{"formula": "orthorhombic Hf0.5Zr0.5O2 between TiN(111) electrodes with 5.6 more O per nm²", "case": "model's 40 Ti atoms bonded to six N in the electrode in a stack", "xc": "PBEsol on r2SCAN geometries", "remark": "atoms' shifts narrowly missed their lab check; one small model of the interface; the oxide has a head-to-head domain wall", "mean initial-state Ti 2p binding-energy shift (relative to the mean line inside the electrode) [eV]": 0.00, "lowest initial-state Ti 2p binding-energy shift (relative to the mean line inside the electrode) [eV]": -0.05, "highest initial-state Ti 2p binding-energy shift (relative to the mean line inside the electrode) [eV]": 0.08}
{"formula": "metal-insulator-metal stack (amorphous HfO2, TiN(001) electrodes, O excess of 5.2 atoms/nm²)", "case": "model's 23 Ti atoms bonded to five N and one O in the electrode in a stack", "xc": "PBEsol on r2SCAN geometries", "remark": "atoms' shifts narrowly missed their lab check; one small model of the interface; the stack has a lower, rebuilt form", "mean initial-state Ti 2p binding-energy shift (relative to the mean line inside the electrode) [eV]": 0.51, "lowest initial-state Ti 2p binding-energy shift (relative to the mean line inside the electrode) [eV]": 0.21, "highest initial-state Ti 2p binding-energy shift (relative to the mean line inside the electrode) [eV]": 0.70}